Calculated properties

[HSEsol] WMoSTe3 in P21/m: calculated bandgap energy = 1.06 eV
[PBEsol] Zr6AlO in R-3, (11-20) face, 8.4 Å film: work function Φ = 3.62 eV
[HSE06] SrRh6SbAs3 in P-6m2, neutral Sr interstitial, 33-atom cell: N(E) within ~0.4 eV of EF = 0.352 states/eV per atom
[optPBE-vdW] ordered In0.5Ga0.5P0.5As0.5 in Pmm2, (010) face, 10.2 Å film (remark: doubtful: it includes the strain energy of another functional's geometry): surface energy γ = 0.67 J m⁻²
[HSE06] NbV2C2 in R-3m, (11-20) face, 10.5 Å film: calculated bandgap energy = 0.00 eV
[HSE06] marcasite-type NiSe2 in Pnnm, (001) surface, 5.4 Å film: work function Φ = 4.84 eV
[r2SCAN] BaZnIn6 in P4/mmm, neutral In vacancy (next to 3 In and 2 Zn), 32-atom cell: N(E) within ~0.4 eV of EF = 0.307 states/eV per atom
[PBEsol] Pd6Ag5Bi in Cmmm: volume = 16.1 Å³ per atom
[r2SCAN] NiAg2Cu5 in R3m, Li substituting for Cu (site 2 of 5), 5% Li (remark: doubtful): total spin moment per cell = 1.889 μB
[PBEsol] CaPdAgZn in R3m, (11-20) surface, 4.4 Å film: calculated bandgap energy = 0.00 eV
[MGGAC] NbRuGe in P-6m2: N(E) within ~0.2 eV of EF = 0.475 states/eV per atom, Fermi-surface average of vF = 5.955 10⁵ m/s
[r2SCAN+D3(BJ)-ATM] Cu3In7 in Im-3m, neutral antisite copper on the indium sublattice (4-fold site), 40-atom cell: N(E) within ~0.4 eV of EF = 0.356 states/eV per atom